Formula; Symmetry; Case; Method; Remark; Result
Co2Pd3Ni4; C2/m; (110) surface, 10.2 Å film; r2SCAN meta-GGA; -; work function 4.50 eV
CaPtP; P2₁3, #198; neutral N interstitial (Nᵢ), 24-atom supercell, referenced to the pure elements; HSE06 hybrid DFT; doubtful: it includes the strain energy of another functional's geometry; defect formation energy 1.04 eV
β-W-type Nb₃In; -; Zr replacing In (Zr_In), substituted fraction x = 1/8; mBEEF; -; density of states within about 0.4 eV of the Fermi level 1.140 states/eV per atom
In₂GaAs₃; R3, #146; Hf replacing In (Hf_In) (site 2 of 2), substituted fraction x = 1/8; r2SCAN meta-GGA; -; "calculated widest gap near the Fermi level 0.547 eV; calculated gap between filled and empty levels 0.000 eV"